DFT results

- AcRuPN (No. 129): DFT-r2SCAN 3p-projected electron count per P site in the occupied bands 2.8, centre of gravity of the occupied P 3p states with respect to the Fermi energy -5.64 eV, 2p-projected electron count per N site in the occupied bands 3.9, centre of gravity of the occupied N 2p states with respect to the Fermi energy -4.17 eV
- Sr$_2$MgPd$_4$Sn$_3$ intermetallic (No. 115): DFT-r2SCAN 4d-projected electron count per Pd site in the occupied bands 9.5, centre of gravity of the occupied Pd 4d states with respect to the Fermi energy -3.20 eV, 5s-projected electron count per Sn site in the occupied bands 1.5, centre of gravity of the occupied Sn 5s states with respect to the Fermi energy -7.57 eV, 5p-projected electron count per Sn site in the occupied bands 3.1, centre of gravity of the occupied Sn 5p states with respect to the Fermi energy -2.64 eV
- Li$_5$Cr$_3$(PO$_4$)$_4$ (No. 1): r²SCAN+U 3d-projected electron count per Cr site in the occupied bands 4.3, occupied Cr 3d band centre relative to the VBM -2.20 eV, 3p-projected electron count per P site in the occupied bands 1.1, occupied P 3p band centre relative to the VBM -7.28 eV, 2p-projected electron count per O site in the occupied bands 5.1, occupied O 2p band centre relative to the VBM -5.02 eV
- Rb3AuBi2 (C2/c): r²SCAN+rVV10 6p-projected electron count per Bi site in the occupied bands 4.0, occupied Bi 6p band centre relative to the VBM -1.71 eV
- MnTeI (No. 59): r²SCAN+rVV10 3d-projected electron count per Mn site in the occupied bands 5.4, centre of gravity of the occupied Mn 3d states with respect to the Fermi energy -3.65 eV, 5s-projected electron count per Te site in the occupied bands 1.9, centre of gravity of the occupied Te 5s states with respect to the Fermi energy -11.25 eV, 5p-projected electron count per Te site in the occupied bands 4.6, centre of gravity of the occupied Te 5p states with respect to the Fermi energy -2.82 eV
- Fe$_2$Pt$_6$Au intermetallic (No. 12): DFT-r2SCAN 3d-projected electron count per Fe site in the occupied bands 6.4, centre of gravity of the occupied Fe 3d states with respect to the Fermi energy -3.87 eV, 5d-projected electron count per Pt site in the occupied bands 9.0, centre of gravity of the occupied Pt 5d states with respect to the Fermi energy -3.43 eV, 5d-projected electron count per Au site in the occupied bands 9.7, centre of gravity of the occupied Au 5d states with respect to the Fermi energy -4.84 eV
- KSb$_3$O$_4$Cl$_2$ (No. 38): DFT-r2SCAN 3p-projected electron count per K site in the occupied bands 6.0, occupied K 3p band centre relative to the VBM -11.81 eV, 5s-projected electron count per Sb site in the occupied bands 1.6, occupied Sb 5s band centre relative to the VBM -6.50 eV, 5p-projected electron count per Sb site in the occupied bands 1.5, occupied Sb 5p band centre relative to the VBM -3.84 eV
- LaAuO$_2$ (lanthanum gold oxide) (No. 166): DFT-r2SCAN 2p-projected electron count per O site in the occupied bands 4.8, occupied O 2p band centre relative to the VBM -2.60 eV